First-principles data

Compound; Space group; Method; Computed E_gap [eV]
tetragonal LaOCl; P4/nmm; PW91; 4.07